Sn₂NiFeTi₂ (P-4m2) (1 + 1 superlattice) was studied in PET-OMat-S (machine-learned potential), where its volume per atom equals 17.8 Å^3/atom.
Within MACE-MPA-0 (machine-learned potential), NiFeB₂ (P2₁/c) (2 + 2 superlattice) is found to have a volume per atom of 7.9 Å^3/atom.
Within PBE+D3(BJ), a 2D slab of WS₂ (two layers, turned 180°, S over S) is found to have an interlayer binding energy Eb of the two sheets of 0.364 J/m2.
PdPtBiSn (P3m1) (3 + 3 superlattice) was studied in DFT (PBE), where its density equals 11.80 g/cm³, its average nearest-neighbour interatomic distance equals 2.788 angstrom, its a equals 4.264 angstrom, its length of lattice vector c equals 16.88 angstrom, its Pd–neighbour distance averaged over the 8 closest atoms equals 2.835 angstrom and its Pt–neighbour distance averaged over the 8 closest atoms equals 2.824 angstrom.